DFT results

CN<sub>3</sub>Ti<sub>6</sub>V<sub>2</sub> [Cm] was studied in r²SCAN, where its lattice constant a equals 9.679 Å, its lattice constant b equals 4.043 Å and its lattice constant c equals 8.377 Å.
Within r²SCAN, Li<sub>4</sub>NbFe<sub>3</sub>O<sub>12</sub> (lithium niobium iron oxide) [P2] (remark: not the ground state) is found to have a lattice constant a of 4.817 Å, a lattice constant b of 8.110 Å and a lattice constant c of 4.865 Å.
BrHN<sub>2</sub>Sr<sub>4</sub> [R-3m] was studied in r²SCAN, where its lattice constant a equals 3.873 Å and its lattice constant c equals 40.91 Å.
Within r²SCAN, the point defect P<sub>S</sub> (next to 2 Mg and 2 Zn) in MgS<sub>3</sub>Se<sub>3</sub>Zn<sub>5</sub> [Cm] (11.1% P-doped) is found to have a lattice constant a of 14.67 Å, a lattice constant b of 3.954 Å, a lattice constant c of 9.336 Å, a mean distance from the doped site to its 4 nearest neighbours of 2.409 Å and a change in volume per atom of 0.350 %.
TaSnS<sub>4</sub> (tantalum tin sulfide) [P2<sub>1</sub>/m] was studied in r2SCAN+D3(BJ), where its lattice constant a equals 5.868 Å, its lattice constant b equals 3.505 Å, its lattice constant c equals 12.44 Å, its density equals 5.553 g/cm³, its mean distance to the nearest neighbour equals 2.496 Å and its β of the conventional cell equals 90.44 °.
Al<sub>2</sub>BaS<sub>2</sub>Se<sub>2</sub> [Cccm] was studied in HSE06, where its lattice constant a equals 6.084 Å, its lattice constant b equals 11.31 Å and its lattice constant c equals 11.24 Å.
intermetallic Co<sub>2</sub>NiCu<sub>2</sub> [I4mm] was studied in PBEsol, where its lattice constant a equals 2.448 Å, its lattice constant c equals 17.99 Å, its density equals 9.351 g/cm³, its mean distance to the nearest neighbour equals 2.433 Å and its shortest distance between two atoms equals 2.409 Å.
As<sub>2</sub>Ga<sub>6</sub>NP<sub>3</sub> [Pm] was studied in r²SCAN, where its lattice constant a equals 6.581 Å, its lattice constant b equals 3.806 Å, its lattice constant c equals 9.267 Å, its density equals 4.830 g/cm³, its mean distance to the nearest neighbour equals 2.241 Å and its β of the conventional cell equals 90.34 °.
The point defect Bi<sub>Sn</sub> in intermetallic HfRh<sub>6</sub>Sn [P4/mmm] (1 of 4 replaced) was studied in r²SCAN, where its lattice constant a equals 3.933 Å, its lattice constant c equals 7.854 Å, its mean distance from the doped site to its 12 nearest neighbours equals 2.816 Å and its change in volume per atom equals 0.724 %.
Within r²SCAN, Se substituting for Pb in galena (PbS) [Fm-3m] (1 in 16) is found to have a lattice constant a of 5.982 Å, a mean distance from the doped site to its 6 nearest neighbours of 3.081 Å and a change in volume per atom of 0.367 %.
Within r²SCAN, the point defect Ca<sub>Na</sub> in LaNaNiO<sub>6</sub>W [P2<sub>1</sub>/m] (1 of 4 replaced) is found to have a lattice constant a of 5.528 Å, a lattice constant b of 5.504 Å, a lattice constant c of 7.830 Å, a mean distance from the doped site to its 7 nearest neighbours of 2.524 Å and a change in volume per atom of 0.605 %.
intermetallic NbIr<sub>2</sub> [I4<sub>1</sub>/amd] was studied in r²SCAN, where its lattice constant a equals 3.900 Å, its lattice constant c equals 24.11 Å, its density equals 17.29 g/cm³, its mean distance to the nearest neighbour equals 2.724 Å and its shortest distance between two atoms equals 2.707 Å.
Within r²SCAN, the point defect Cu<sub>Fe</sub> in intermetallic ScFe<sub>4</sub>Ga [F-43m] (1 of 16 replaced) is found to have a lattice constant a of 6.918 Å, a mean distance from the doped site to its 6 nearest neighbours of 2.484 Å and a change in volume per atom of -0.115 %.
Within HSE06, the point defect S<sub>O</sub> (site 7 of 8) in O<sub>8</sub>P<sub>2</sub>SrZr [P-1] (1 of 32 replaced) is found to have a lattice constant a of 5.193 Å, a lattice constant b of 7.925 Å, a lattice constant c of 8.017 Å, a mean distance from the doped site to its nearest neighbour of 1.985 Å and a change in volume per atom of 3.085 %.
Within r²SCAN, the point defect Al<sub>Sn</sub> (site 2 of 4) in a sheet of HfSSe<sub>9</sub>Sn<sub>4</sub> (25% Al-doped) is found to have a lattice constant a of 3.682 Å, a lattice constant b of 32.88 Å, a height between the outermost atoms of 3.510 Å, a mean distance from the doped site to its 6 nearest neighbours of 2.577 Å and a change in area per atom of -3.788 %.
Within HSE06, the point defect Ti<sub>V</sub> (site 3 of 3) in Ba<sub>2</sub>V<sub>3</sub>O<sub>9</sub> (barium vanadium oxide) [P2<sub>1</sub>] (1 of 6 replaced) is found to have a lattice constant a of 8.487 Å, a lattice constant b of 5.884 Å, a lattice constant c of 9.388 Å, a mean distance from the doped site to its nearest neighbour of 1.732 Å and a change in volume per atom of 0.695 %.